| Crystal | Case | Functional | Remark | Result |
|---|---|---|---|---|
| amorphous-phase InGaZnO4 | O atom (bonded to 2 Ga and 2 Zn; 3.40 Å from the defect) at interstitial H (charge -1; as a hydroxyl; nearest metals Zn at 2.4 Å, Ga at 2.6 Å, In at 2.6 Å, In at 2.9 Å and Zn at 3.2 Å) | LAK on r²SCAN geometries | such values missed their lab check; a learned potential made the glass; it may ionize in a larger cell; metals trap two of the electrons, and in HSE06 such forms are almost never as stable as charge +1; includes a lasting rearrangement of the glass | ¹⁷O QCC (C_Q) 1.83 MHz |
| In-Ga-Zn oxide (amorphous, 2:1:1 metal atomic ratio) | O atom (bonded to 2 In and 1 Ga; 3.71 Å from the defect) at interstitial H (charge +1; as a hydroxyl; nearest metals Zn at 2.3 Å, Zn at 2.3 Å, In at 2.6 Å, Ga at 2.8 Å and In at 3.0 Å) | HSE06 on r²SCAN geometries | such values missed their lab check; a learned potential made the glass | ¹⁷O QCC (C_Q) 5.19 MHz |
| In-Ga-Zn oxide (amorphous, 5:1:3 metal atomic ratio) | O atom (bonded to 3 In and 1 Zn at 1.99 to 2.34 Å), pristine structure from quench run 4 | DFT-r2SCAN | such values missed their lab check; a learned potential made the glass | ¹⁷O QCC (C_Q) -1.87 MHz; quadrupolar asymmetry parameter ηQ 0.88 |
| amorphous In-Ga-Zn oxide (In:Ga:Zn = 4:2:3) | O atom (bonded to 2 In and 2 Zn at 1.91 to 2.28 Å), defect-free, quenched sample 5 | HSE06 on r²SCAN geometries | such values missed their lab check; a learned potential made the glass | ¹⁷O QCC (C_Q) 2.13 MHz |
| amorphous In-Ga-Zn oxide (In:Ga:Zn = 1:2:1) | O atom (bonded to 1 In and 2 Ga; 2.92 Å from the defect) at an O vacancy (charge +2; the missing O was bonded to 1 In and 2 Ga; nearest metals Ga at 2.1 Å, In at 2.4 Å, Ga at 2.5 Å, Ga at 3.2 Å and Ga at 3.4 Å) | HSE06 on r²SCAN geometries | such values missed their lab check; a learned potential made the glass | ¹⁷O QCC (C_Q) 5.33 MHz |
| In-Ga-Zn oxide (amorphous, 10:1:1 metal atomic ratio) | O atom (bonded to 3 In; 3.26 Å from the defect) at an O vacancy (charge 0; the missing O was bonded to 3 In; nearest metals In at 1.5 Å, In at 1.9 Å, In at 2.6 Å, In at 3.0 Å and In at 3.5 Å) | LAK on r²SCAN geometries | such values missed their lab check; a learned potential made the glass | ¹⁷O QCC (C_Q) 4.94 MHz |
| In-Ga-Zn oxide (amorphous, 1:3:6 metal atomic ratio) | O atom (bonded to 2 In, 1 Ga and 1 Zn; 2.57 Å from the defect) at an O vacancy holding one H (charge +1; as H on metal; the missing O was bonded to 2 In, 1 Ga and 1 Zn; nearest metals In at 1.8 Å, Zn at 2.2 Å, Ga at 2.2 Å, In at 2.5 Å and Zn at 3.4 Å) | HSE06 on r²SCAN geometries | such values missed their lab check; a learned potential made the glass; includes a lasting rearrangement of the glass | ¹⁷O QCC (C_Q) -2.84 MHz |
| a-InZnO (In:Zn = 2:1) | O atom (bonded to 3 In and 1 Zn; 3.82 Å from the defect) at an O vacancy holding one H (charge +1; as H on metal; the missing O was bonded to 2 In and 2 Zn; nearest metals In at 2.1 Å, Zn at 2.2 Å, Zn at 2.6 Å, In at 2.6 Å and Zn at 3.3 Å) | LAK on r²SCAN geometries | such values missed their lab check; a learned potential made the glass | ¹⁷O QCC (C_Q) 2.79 MHz |
| amorphous In-Zn oxide (In:Zn = 1:1) | O atom (bonded to 3 In and 1 Zn; 3.96 Å from the defect) at interstitial H (charge +1; as a hydroxyl; nearest metals Zn at 2.4 Å, Zn at 2.6 Å, In at 2.6 Å, In at 2.8 Å and In at 3.0 Å) | HSE06 on r²SCAN geometries | such values missed their lab check; a learned potential made the glass | ¹⁷O QCC (C_Q) 2.51 MHz |
| In-Ga-Zn oxide (amorphous, 2:3:1 metal atomic ratio) | O atom (bonded to 1 In and 2 Ga; 3.16 Å from the defect) at an O vacancy (charge 0; the missing O was bonded to 2 In, 1 Ga and 1 Zn; nearest metals Ga at 1.6 Å, In at 1.7 Å, Zn at 2.1 Å, In at 2.5 Å and In at 3.5 Å) | HSE06 on r²SCAN geometries | such values missed their lab check; a learned potential made the glass | ¹⁷O QCC (C_Q) 4.97 MHz |
| In-Ga-Zn oxide (amorphous, 3:2:1 metal atomic ratio) | O atom (bonded to 1 In and 2 Ga at 1.82 to 2.22 Å), pristine structure from quench run 2 | DFT-r2SCAN | such values missed their lab check; a learned potential made the glass | ¹⁷O QCC (C_Q) 5.43 MHz; quadrupolar asymmetry parameter ηQ 0.16 |
| amorphous-phase In2O3 | O atom (bonded to 4 In; 2.71 Å from the defect) at an O vacancy holding two H (charge 0; as two H on metals; the missing O was bonded to 4 In; nearest metals In at 1.8 Å, In at 2.4 Å, In at 2.5 Å, In at 3.1 Å and In at 3.7 Å) | LAK on r²SCAN geometries | such values missed their lab check; a learned potential made the glass | ¹⁷O QCC (C_Q) 2.74 MHz |
| a-InZnO (In:Zn = 5:1) | O atom (bonded to 3 In; 3.65 Å from the defect) at interstitial H (charge -1; as H on metal; nearest metals In at 1.9 Å, In at 2.0 Å, In at 2.7 Å, In at 2.9 Å and In at 3.4 Å) | HSE06 on r²SCAN geometries | such values missed their lab check; a learned potential made the glass; usually not the lowest form at this charge; includes a lasting rearrangement of the glass | ¹⁷O QCC (C_Q) 3.98 MHz |
| In-Ga-Zn oxide (amorphous, 3:1:2 metal atomic ratio) | O atom (bonded to 1 In, 1 Ga and 1 Zn at 1.86 to 2.16 Å), pristine structure from quench run 3 | HSE06 on r²SCAN geometries | such values missed their lab check; a learned potential made the glass | ¹⁷O QCC (C_Q) 2.90 MHz |
| a-InZnO (In:Zn = 1:5) | O atom (bonded to 1 In and 3 Zn; 3.42 Å from the defect) at interstitial H (charge +1; as a hydroxyl; nearest metals Zn at 2.4 Å, Zn at 2.4 Å, Zn at 2.6 Å, Zn at 2.7 Å and Zn at 2.7 Å) | HSE06 on r²SCAN geometries | such values missed their lab check; a learned potential made the glass | ¹⁷O QCC (C_Q) -1.58 MHz |
| a-InGaO (In:Ga = 1:5) | O atom (bonded to 1 In and 2 Ga; 3.23 Å from the defect) at an O vacancy holding one H (charge -1; as H on metal; the missing O was bonded to 3 Ga; nearest metals Ga at 2.1 Å, Ga at 2.2 Å, Ga at 2.3 Å, Ga at 3.1 Å and Ga at 3.7 Å) | HSE06 on r²SCAN geometries | such values missed their lab check; a learned potential made the glass; metals trap two of the electrons, and in HSE06 such forms are almost never as stable as charge +1; includes a lasting rearrangement of the glass | ¹⁷O QCC (C_Q) 3.74 MHz |
| In-Ga-Zn oxide (amorphous, 5:1:6 metal atomic ratio) | O atom (bonded to 2 In and 1 Zn; 2.61 Å from the defect) at interstitial H (charge +1; as a hydroxyl; nearest metals In at 2.5 Å, In at 2.7 Å, In at 2.7 Å, Zn at 2.8 Å and Zn at 3.0 Å) | DFT-r2SCAN | such values missed their lab check; a learned potential made the glass | ¹⁷O QCC (C_Q) 4.27 MHz; quadrupolar asymmetry parameter ηQ 0.45 |
| In-Ga-Zn oxide (amorphous, 2:1:2 metal atomic ratio) | O atom (bonded to 2 In, 1 Ga and 1 Zn; 3.39 Å from the defect) at an O vacancy holding one H (charge -1; as H on metal; the missing O was bonded to 1 In, 1 Ga and 2 Zn; nearest metals Ga at 1.5 Å, In at 1.9 Å, Zn at 2.2 Å, In at 3.0 Å and In at 3.6 Å) | HSE06 on r²SCAN geometries | such values missed their lab check; a learned potential made the glass; metals trap two of the electrons, and in HSE06 such forms are almost never as stable as charge +1 | ¹⁷O QCC (C_Q) -1.75 MHz |
| amorphous In-Ga oxide (In:Ga = 1:2) | O atom (bonded to 1 In and 3 Ga; 3.05 Å from the defect) at an O vacancy holding two H (charge +2; as one H on metal and a hydroxyl; the missing O was bonded to 1 In and 2 Ga; nearest metals Ga at 1.8 Å, In at 2.1 Å, Ga at 2.2 Å, In at 3.3 Å and Ga at 3.6 Å) | DFT-r2SCAN | such values missed their lab check; a learned potential made the glass; the structure isn't a minimum in HSE06 | ¹⁷O QCC (C_Q) 2.37 MHz; quadrupolar asymmetry parameter ηQ 0.28 |
| a-InGaO (In:Ga = 1:1) | O atom (bonded to 2 In and 1 Ga; to 3 In and 1 Ga without the defect; 2.29 Å from the defect) at an O vacancy holding one H (charge +1; as H on metal; the missing O was bonded to 3 In; nearest metals In at 2.0 Å, In at 2.2 Å, In at 2.5 Å, Ga at 3.4 Å and In at 3.4 Å) | LAK on r²SCAN geometries | such values missed their lab check; a learned potential made the glass | ¹⁷O QCC (C_Q) 3.65 MHz |
| In-Ga-Zn oxide (amorphous, 4:1:1 metal atomic ratio) | O atom (bonded to 3 In and 1 Zn; 3.08 Å from the defect) at an O vacancy (charge 0; the missing O was bonded to 4 In; nearest metals In at 1.6 Å, In at 2.0 Å, In at 2.2 Å, In at 2.6 Å and Ga at 3.7 Å) | LAK on r²SCAN geometries | such values missed their lab check; a learned potential made the glass; it may ionize in a larger cell | ¹⁷O QCC (C_Q) 2.82 MHz |
| amorphous In-Ga-Zn oxide (In:Ga:Zn = 2:2:1) | O atom (bonded to 1 In, 2 Ga and 1 Zn; 3.29 Å from the defect) at interstitial H (charge -1; as a hydroxyl; nearest metals Ga at 2.6 Å, In at 2.6 Å, Ga at 2.6 Å, In at 2.7 Å and Ga at 3.1 Å) | HSE06 on r²SCAN geometries | such values missed their lab check; a learned potential made the glass; it may ionize in a larger cell; metals trap two of the electrons, and in HSE06 such forms are almost never as stable as charge +1 | ¹⁷O QCC (C_Q) 3.85 MHz |
| amorphous In-Ga-Zn oxide (In:Ga:Zn = 1:1:2) | O atom (bonded to 2 In and 2 Zn at 2.02 to 2.26 Å), defect-free, quenched sample 2 | LAK on r²SCAN geometries | such values missed their lab check; a learned potential made the glass; the sign means little, as η is near 1 | ¹⁷O QCC (C_Q) 2.86 MHz |
| In-Ga-Zn oxide (amorphous, 1:3:2 metal atomic ratio) | O atom (bonded to 1 In and 2 Ga; 3.06 Å from the defect) at an O vacancy (charge +2; the missing O was bonded to 2 In and 1 Zn; nearest metals In at 2.2 Å, In at 2.5 Å, Zn at 2.7 Å, Ga at 3.4 Å and Ga at 3.5 Å) | DFT-r2SCAN | such values missed their lab check; a learned potential made the glass; includes a lasting rearrangement of the glass | ¹⁷O QCC (C_Q) 4.22 MHz; quadrupolar asymmetry parameter ηQ 0.72 |